AsBiMg2Rb2 (Imma, No. 74) by r2SCAN+D4 (remark: doubtful: it includes the strain energy of another functional's geometry) → mixing energy relative to RbMgAs and RbMgBi in the P4/nmm structure 21.94 meV per atom
GeHfO8Ti2 (Pm, No. 6), neutral vacancy on the O sublattice (VO) (site 7 of 8), 24-atom supercell, elemental reference states by r2SCAN meta-GGA → ΔE_f 6.26 eV
Sr2ZnO3 (C2/c), (001) surface, 11.8 Å film by optB88-vdW → electron affinity (EA) 2.63 eV
PuO2 (Fm-3m), N substituting for O, 1 in 16 by DFT (PBEsol) → a 5.303 Å, ⟨d_NN⟩ (dopant site, 4-fold coordination) 2.265 Å, volumetric strain based on volume per atom -0.679 %
rhombohedral CuO2Sc, Ca incorporated on the Sc sublattice (CaSc), 1/7 substitution by DFT (PBEsol) → net μ_spin per cell 1 Bohr magnetons, maximum atom-resolved spin moment 0.117 Bohr magnetons
molybdenum(IV) telluride (MoTe2), ultrathin sheet by r2SCAN+D3(BJ)-ATM → electron affinity (EA) 3.87 eV
G-phase Al16Co7Ti6, Ir incorporated on the Co sublattice (IrCo) (site 1 of 2), 1/7 substitution by r2SCAN meta-GGA → DOS within ~0.4 eV of E_F 0.707 states/eV per atom
RuCuAl4 (P4/mmm), neutral Cu vacancy, 24-atom cell by r2SCAN meta-GGA → average outward displacement of the defect's nearest neighbors 0.033 Å, maximum atomic displacement in the host lattice 0.033 Å
Ti5VPb2O (Cm) by DFT-LDA (remark: doubtful: it includes the strain energy of another functional's geometry) → mixing energy relative to Ti6Pb2O and V6Pb2O in the P-3m1 structure -5.026 meV per atom
Br5InTl4 (100) surface (I4/m, No. 87), 10.3 Å thick layer by r2SCAN meta-GGA → γ_surf 0.12 J m⁻²
AlBiO4 (Cmmm), (100) surface, 6.5 Å film by HSE06 hybrid DFT → ionization energy 8.16 eV
BiS2Sc3Se4 (P2_1/m, No. 11) by r2SCANh (remark: doubtful: it includes the strain energy of another functional's geometry) → mixing energy relative to Sc3BiS6 and Sc3BiSe6 in the P21/m structure 9.267 meV per atom
Hf4S5Se2Te (Cm, No. 8), neutral vacancy on the S sublattice (VS) (site 2 of 5), cell size N_atoms = 24 by r2SCAN+rVV10 → DOS within ~0.4 eV of E_F 0.283 states/eV per atom
ordered In0.4Ga0.6P (C2, No. 5) by GFN1-xTB (tight binding) → Hill-averaged shear modulus G_H 35.04 GPa, E_Hill 90.47 GPa, Hill-averaged Poisson ratio 0.291, Vickers hardness H_V from an empirical formula 5.290 GPa
Al2NiPd6, film with its surfaces parallel to the (001) planes, film thickness ca. 12 Å, Miller indices {110} in the underlying tetragonal lattice, Ga substitution at the outermost Al positions by r2SCAN meta-GGA → DOS within ~0.2 eV of E_F 0.591 states/eV per atom
C3Hf4N (110) surface (P4/mmm, No. 123), 11.4 Å thick layer by SOGGA (remark: doubtful: it includes the strain energy of another functional's geometry) → γ_surf 1.95 J m⁻²
AlCa2Sr (110) surface (P4mm, No. 99), 8.2 Å thick layer by HSE06 hybrid DFT → DOS within ~0.2 eV of E_F 0.751 states/eV per atom
NbNi5 (F-43m, No. 216), Mo incorporated on the Nb sublattice (MoNb), 1/4 substitution by r2SCAN+rVV10 → DOS within ~0.4 eV of E_F 0.834 states/eV per atom
Pt3Ti2Zr3 (P6_3/mcm, No. 193), neutral native Ti interstitial (Ti_i), 32-atom supercell, elemental reference states by HSE06 hybrid DFT (remark: doubtful: it includes the strain energy of another functional's geometry) → ΔE_f 2.95 eV
Fe4Mn (001) surface (I4/mmm, No. 139), 7.0 Å thick layer by PBEsol+SOC → work function Φ 4.04 eV
BeCN2 (I-42d), (110) surface, 10.9 Å film by r2SCAN meta-GGA → ionization energy 6.81 eV
Ga8SSe4Te3 (P1, No. 1), As incorporated on the Se sublattice (AsSe) (site 3 of 4), 1/8 substitution by M06-SX → calculated widest band gap in the vicinity of the Fermi level 0.834 eV, calculated electronic gap between occupied and empty levels 0.000 eV
CoGe2Nb (100) surface (P4/nmm, No. 129), 3.7 Å thick layer by DFT-LDA (remark: doubtful: it includes the strain energy of another functional's geometry) → γ_surf 1.87 J m⁻²
Co2CuSc4 (0001) surface (R-3m, No. 166), 21.1 Å thick layer by HSE06 hybrid DFT → DOS within ~0.2 eV of E_F 0.547 states/eV per atom